Simulation summary

Calculations on Dy1 Pt2 Si2 in P4/nmm, no. 129 with DFT (r2SCAN) yield an average net Bader charge per Dy atom of 1.73 e, an average net Bader charge per Pt atom of -1.86 e and an average net Bader charge per Si atom of 1.00 e.
Calculations on Ca4 In1 Mg3 in R3̄m, no. 166 with DFT (r2SCAN) yield an average net Bader charge per Ca atom of 1.23 e, an average net Bader charge per Mg atom of -0.93 e and an average net Bader charge per In atom of -2.13 e.
With DFT (r2SCAN), we obtain for Sc1 Se2 in C2/m, no. 12 an average net Bader charge per Sc atom of 1.79 e and an average net Bader charge per Se atom of -0.90 e.
With DFT (r2SCAN), we obtain for Ba1 In1 Pd2 Sb1 in P4/nmm, no. 129 an average net Bader charge per Ba atom of 1.29 e, an average net Bader charge per Pd atom of -0.71 e, an average net Bader charge per In atom of 0.25 e and an average net Bader charge per Sb atom of -0.12 e.
Calculations on CoC4O4·4H2O in C2/c with r2SCAN+U+rVV10 yield an average net Bader charge per Co atom of 1.50 e, an average net Bader charge per H atom of 0.63 e, an average net Bader charge per C atom of 0.87 e and an average net Bader charge per O atom of -1.26 e.
Calculations on Si1 V5 in Cmmm, no. 65 with DFT (r2SCAN) yield an average net Bader charge per V atom of 0.27 e and an average net Bader charge per Si atom of -1.35 e.
With r2SCAN+rVV10, we obtain for Te1 Y2 Zn1 in Cmcm, no. 63 an average net Bader charge per Y atom of 1.56 e, an average net Bader charge per Zn atom of -1.62 e and an average net Bader charge per Te atom of -1.50 e.
Calculations on ferrous hydroxychloride in C2/m, no. 12 with r2SCAN+U yield an average net Bader charge per Fe atom of 1.48 e, an average net Bader charge per O atom of -1.32 e, an average net Bader charge per H atom of 0.58 e and an average net Bader charge per Cl atom of -0.75 e.
Calculations on Cl6 Mg1 Mn1 Tl2 in P2₁/c, no. 14 with r2SCAN+U+rVV10 yield an average net Bader charge per Tl atom of 0.79 e, an average net Bader charge per Mg atom of 1.74 e, an average net Bader charge per Mn atom of 1.48 e and an average net Bader charge per Cl atom of -0.80 e.
Calculations on C₈H₂₂N₂O₇ in P2₁, no. 4 with r2SCAN+rVV10 yield an average net Bader charge per C atom of 0.56 e, an average net Bader charge per H atom of 0.31 e, an average net Bader charge per O atom of -1.26 e and an average net Bader charge per N atom of -1.24 e.
With r2SCAN+U, we obtain for K5PuF9 in Cmc21 an average net Bader charge per K atom of 0.89 e, an average net Bader charge per Pu atom of 2.78 e and an average net Bader charge per F atom of -0.80 e.
Calculations on Au2 Sn1 Y5 in I4/mcm, no. 140 with DFT (r2SCAN) yield an average net Bader charge per Y atom of 1.47 e, an average net Bader charge per Au atom of -2.33 e and an average net Bader charge per Sn atom of -2.43 e.
Calculations on Cu1 Sc1 Zn1 Zr1 in F4̄3m, no. 216 with DFT (r2SCAN) yield an average net Bader charge per Sc atom of 1.47 e, an average net Bader charge per Zr atom of 1.13 e, an average net Bader charge per Cu atom of -1.35 e and an average net Bader charge per Zn atom of -1.25 e.
Calculations on La2 Ni4 Rh1 Si3 in P4̄m2, no. 115 with DFT (r2SCAN) yield an average net Bader charge per La atom of 1.53 e, an average net Bader charge per Ni atom of -0.50 e, an average net Bader charge per Rh atom of -0.60 e and an average net Bader charge per Si atom of -0.16 e.
With DFT (r2SCAN), we obtain for potassium lutetium double molybdate in Pbcn, no. 60 an average net Bader charge per K atom of 0.90 e, an average net Bader charge per Lu atom of 2.30 e, an average net Bader charge per Mo atom of 2.75 e and an average net Bader charge per O atom of -1.09 e.
With DFT (r2SCAN), we obtain for CaReO₄Cl·2H₂O in Cmcm, no. 63 an average net Bader charge per Ca atom of 1.70 e, an average net Bader charge per Re atom of 2.99 e, an average net Bader charge per O atom of -1.06 e, an average net Bader charge per H atom of 0.61 e and an average net Bader charge per Cl atom of -0.75 e.
With DFT (r2SCAN), we obtain for Al4 Pt1 Rh1 Sr2 in Amm2, no. 38 an average net Bader charge per Sr atom of 1.35 e, an average net Bader charge per Rh atom of -3.60 e, an average net Bader charge per Pt atom of -3.79 e and an average net Bader charge per Al atom of 1.17 e.
Calculations on Ba2 La1 Nb1 O6 in C2/m, no. 12 with DFT (r2SCAN) yield an average net Bader charge per Ba atom of 1.58 e, an average net Bader charge per La atom of 2.10 e, an average net Bader charge per Nb atom of 2.87 e and an average net Bader charge per O atom of -1.35 e.
Calculations on Ir1 Ni2 Sr2 in C2/c, no. 15 with DFT (r2SCAN) yield an average net Bader charge per Sr atom of 1.29 e, an average net Bader charge per Ni atom of -0.61 e and an average net Bader charge per Ir atom of -1.36 e.
Calculations on NiAs-type chromium(II) selenide in P6₃/mmc, no. 194 with DFT (r2SCAN) yield an average net Bader charge per Cr atom of 1.08 e and an average net Bader charge per Se atom of -1.08 e.
Calculations on Mo1 O7 Y3 in C222₁, no. 20 with r2SCAN+U yield an average net Bader charge per Y atom of 2.25 e, an average net Bader charge per Mo atom of 2.70 e and an average net Bader charge per O atom of -1.35 e.
With DFT (r2SCAN), we obtain for Ba1 Nb2 O11 P2 in R3̄c, no. 167 an average net Bader charge per Ba atom of 1.72 e, an average net Bader charge per Nb atom of 2.97 e, an average net Bader charge per P atom of 3.89 e and an average net Bader charge per O atom of -1.40 e.
With DFT (r2SCAN), we obtain for Ge4 Pd4 Y3 in Immm, no. 71 an average net Bader charge per Y atom of 1.72 e, an average net Bader charge per Pd atom of -0.70 e and an average net Bader charge per Ge atom of -0.59 e.
With r2SCAN+rVV10, we obtain for I1 P21 Rb4 in Cmcm, no. 63 an average net Bader charge per Rb atom of 0.81 e, an average net Bader charge per P atom of -0.12 e and an average net Bader charge per I atom of -0.82 e.
Calculations on As1 O3 Rb3 S1 in P2₁/m, no. 11 with DFT (r2SCAN) yield an average net Bader charge per Rb atom of 0.85 e, an average net Bader charge per As atom of 2.40 e, an average net Bader charge per O atom of -1.30 e and an average net Bader charge per S atom of -1.05 e.
Calculations on Na4ScU3N8 in R-3m with DFT (r2SCAN) yield an average net Bader charge per Na atom of 0.84 e, an average net Bader charge per Sc atom of 1.93 e, an average net Bader charge per U atom of 2.43 e and an average net Bader charge per N atom of -1.58 e.
Calculations on Sn1 Y2 Zn2 in Cmmm, no. 65 with DFT (r2SCAN) yield an average net Bader charge per Y atom of 1.54 e, an average net Bader charge per Zn atom of -0.89 e and an average net Bader charge per Sn atom of -1.29 e.
Calculations on Al1 Ir1 Zr2 in P2₁/m, no. 11 with DFT (r2SCAN) yield an average net Bader charge per Zr atom of 1.45 e, an average net Bader charge per Ir atom of -3.02 e and an average net Bader charge per Al atom of 0.12 e.
Calculations on Al5 Ta1 Ti6 in Cmmm, no. 65 with DFT (r2SCAN) yield an average net Bader charge per Ti atom of 0.85 e, an average net Bader charge per Ta atom of -0.93 e and an average net Bader charge per Al atom of -0.83 e.
Calculations on Ce1 Co5 P3 in Pnma, no. 62 with DFT (r2SCAN) yield an average net Bader charge per Ce atom of 1.49 e, an average net Bader charge per Co atom of 0.13 e and an average net Bader charge per P atom of -0.71 e.
With DFT (r2SCAN), we obtain for Zr4CuAl in I422 an average net Bader charge per Zr atom of 0.65 e, an average net Bader charge per Cu atom of -1.80 e and an average net Bader charge per Al atom of -0.63 e.
With DFT (r2SCAN), we obtain for Mg23Ga6 in Fm-3m an average net Bader charge per Mg atom of 0.98 e and an average net Bader charge per Ga atom of -3.76 e.